Simulation summary

HSE12s run on Zr3SiO (100) surface (space group Cmcm, No. 63), 7.0 Å slab finished: WF = 3.07 eV
r2SCAN+SOC run on ordered Ba0.5Sr0.5PtGa (11-20) surface (space group P-3m1, No. 164), 10.9 Å slab finished: WF = 3.09 eV